Within PBEsol, a (001)-oriented film of MnSe (approx. thickness 10 Å, Zn instead of the outermost Mn) is found to have a density of states within about 0.2 eV of the Fermi level of 0.387 states/eV per atom, a spin polarisation near the Fermi level of 2.92 % and a largest spin moment on one atom of 3.829 μB.
Within PBE, monoclinic W2MoGe2Si4 in Cm, no. 8 is found to have a density of states within about 0.4 eV of the Fermi level of 0.166 states/eV per atom.
A neutral In-on-Ag antisite in chalcopyrite AgInS2 in I-42d (32-atom cell, from the pure elements) was studied in WC (remark: doubtful: it includes the strain energy of another functional's geometry), where its formation energy equals 0.79 eV.
monoclinic V2PAsS6 in Cm, no. 8 was studied in LDA (remark: doubtful: it includes the strain energy of another functional's geometry), where its formation energy equals -0.63 eV per atom.
Within WC, a (11-20) slab of trigonal CrPtTe2 in P-3m1, no. 164 (4.2 Å thick film) (remark: doubtful: it includes the strain energy of another functional's geometry) is found to have a surface energy of 0.39 J/m².
Within PBE, L12 Ni3Pd in Pm-3m (remark: without LO-TO splitting) is found to have a highest zone-center phonon of 257 cm⁻¹.
Within CHGNet 0.3.0 (machine-learned potential), a (100) slab of orthorhombic ZrCoH3 in Cmcm, no. 63 (7.1 Å thick film) is found to have a surface energy of 0.72 J/m².
Within LDA, a (001) slab of orthorhombic MoGe2 in Pnma, no. 62 (4.3 Å thick film) (remark: doubtful: it includes the strain energy of another functional's geometry) is found to have a surface energy of 2.52 J/m².
A neutral Si vacancy in willemite-II Si3N4 in I-43d (28-atom cell) was studied in LDA, where its net spin moment of the cell equals 4 μB and its largest spin moment on one atom equals 0.666 μB.
A 2D slab of As2S3 was studied in r2SCAN, where its electron affinity equals 3.66 eV.
Within rSCAN, rhombohedral ordered Ga0.5Al0.5N in R-3m, no. 166 is found to have a calculated smallest direct gap of 3.493 eV.
W2Re2S4Te3Se in Pm was studied in PBE+D3(BJ), where its density equals 9.187 g/cm³, its mean distance to the nearest neighbour equals 2.480 Å, its lattice constant a equals 5.630 Å, its lattice constant b equals 3.296 Å, its lattice constant c equals 12.97 Å and its β of the conventional cell equals 92.76 °.